DFT results

## Mn₂NiO₈ (P3̄)
DFT-LDA results
remark: doubtful: it includes the strain energy of another functional's geometry
ΔEf: -1.41 eV/atom

## kesterite Cu₂ZnSnSe₄, Cr_Sn, dopant: Cr, 20%
DFT-LDA results
remark: doubtful: the run may have ended in a false, metastable or unconverged electronic or spin state
cell spin magnetic moment: 0.000 μB
largest local spin magnetic moment μ_spin: 0.000 μB

## Co₄Ni₅ (I4/mmm)
DFT (PBEsol) results
density of states within about 0.2 eV of the Fermi energy: 0.993 states/eV per atom
spin polarization around the Fermi energy: -68.58 %
largest local spin magnetic moment μ_spin: 1.672 μB

## Pt2NiAl4 (R-3m)
DFT (PBEsol) results
ΔEf: -0.88 eV/atom

## B1 BaO
r²SCAN+D3(BJ) results
average volume per atom: 21.0 A^3/atom

## V₅Ga₃ (I4̄m2), (1 0 0)-oriented surface, 9.1-Å-thick slab
PET-OMAD-S (machine-learned potential) results
surface energy γ: 2.22 J/m²

## InAl3P2Sb2 (P3m1), neutral Al vacancy (next to 4 Sb), 32-atom cell
hybrid DFT (HSE06) results
calculated largest gap near EF: 0.373 eV
calculated gap between the highest occupied and lowest unoccupied levels: 0.000 eV

## Hf₂RuSi₂ (C2/m), V_Hf⁰ (16-fold site), 30-site supercell
DFT (PBEsol) results
density of states within about 0.4 eV of the Fermi energy: 0.526 states/eV per atom